Formula & System & Method & Remark & Zn 2p3/2 binding energy shift relative to the substrate peak [eV] \\
\hline
OH-terminated amorphous InGaZnO4 (6.9 OH nm⁻²) & surface Zn atom (bonded to 4 O; 2.6 Å below the adsorbate-free surface's top heavy atom) beside intact adsorbed HfCl4, coverage 0.86 per nm² & HSE06 ΔSCF on r2SCAN+rVV10 geometries & its lab check passed, but had no case like this; one small patch, and a learned potential made the glass; the surface is metastable, as it has a lower form; a bond of the surface opens & -0.14 \\